Simulation summary

Crystal	Space group	Case	Theory	Remark	Electron effective mass [m_0]
AlGaN<sub>3</sub>Sc	I4mm	-	DFT-LDA	doubtful	0.26
ordered Cd<sub>0.5</sub>Zn<sub>0.5</sub>Te	P3m1	ε = -3% along [11-20], all other strain components zero	rev-vdW-DF2	-	0.06
Zr3TiO8	I-42m	-0.75% biaxial strain in the (001) plane	DFT (PBE)	-	2.85
N<sub>2</sub>OTi<sub>2</sub>	Cmc2<sub>1</sub>	-	r2SCAN meta-GGA	-	0.91
ordered Hg<sub>0.5</sub>Zn<sub>0.5</sub>S	P3m1	under 2 GPa pressure	DFT-LDA	-	0.06
ordered ZnS<sub>0.5</sub>Se<sub>0.5</sub>	P3m1	uniaxial strain ε = -1% along [0001]	DFT (PBEsol)	-	0.13
CdHgMgSe<sub>3</sub>	P3m1	(11-20)-plane biaxial strain: -0.8%	r2SCAN meta-GGA	-	0.08
ordered Ga<sub>0.5</sub>Al<sub>0.5</sub>As	P3m1	-	DFT (PBEsol)	-	0.13
Ge<sub>4</sub>SeSnTe<sub>4</sub>	Cm	(100) plane strained biaxially by -3%, remaining dimensions unchanged	r2SCAN+rVV10	doubtful: the gap is so narrow that the bands may be inverted	0.15
ZnRh2O4	Fd-3m	-	DFT (PBEsol)	-	0.49
Ba<sub>3</sub>O<sub>9</sub>Ti<sub>2</sub>Zr	P4/mmm	+3% shear, axes [100] and [001]	DFT (PBEsol)	-	0.63
PbGeBr6	P312	-	r2SCAN+D3(BJ)	-	0.92